According to r2SCAN+SOC, ruthenium iridium silicide (RuIrSi$_2$) (space group P4/mmm, #123) has a density of states within about 0.2 eV of the Fermi level of 0.601 states/eV per atom and a mean Fermi velocity of 3.530 10⁵ m/s. At the HSE03 level, ZnSiN$_2$ (space group R3m, #160) shows a computed band gap of 1.71 eV.